Calculated properties

Crystal	Space group	Theory	CIE L*	CIELAB a*	CIELAB b*	CIELAB chroma
Sr2Au2Sn	Immm, no. 71	r2SCAN	82	1	6	6
YIr2Al5	Immm	r2SCAN	81	1	2	2
Hf2VCr3	R-3m	r2SCAN	82	2	3	4
La2PtCuSi4	Amm2, no. 38	r2SCAN	77	-1	4	4
MoAl2	Cmcm, no. 63	r2SCAN	73	-1	-4	4
CaPd6Al12	R-3m, no. 166	r2SCAN	82	-2	0.00	2
MgIn2Sn	P4/mmm	r2SCAN	94	-1	1	2
Zr4GaGe3	Pm, no. 6	r2SCAN	74	1	1	2